DFT results

- BaGe3Te2Se2 (space group #6): DFT-r2SCAN (remark: doubtful: it includes the strain energy of another functional's geometry) energy of mixing from BaGe3Se4 and BaGe3Te4 in the Pm structure -12.80 meV/atom